Simulation summary

[r2SCAN meta-GGA] CaLaPd5Ge2 (space group P4/mmm): ⟨q_Bader⟩(Ca) = 1.46 e, ⟨q_Bader⟩(La) = 1.50 e, ⟨q_Bader⟩(Pd) = -0.57 e, ⟨q_Bader⟩(Ge) = -0.06 e